## Mg2HgO3 (space group C2/m)
r²SCAN+D3(BJ) results
Hg–neighbour distance averaged over the 2 closest atoms: 2.316 Å
Mg–neighbour distance averaged over the 2 closest atoms: 2.096 Å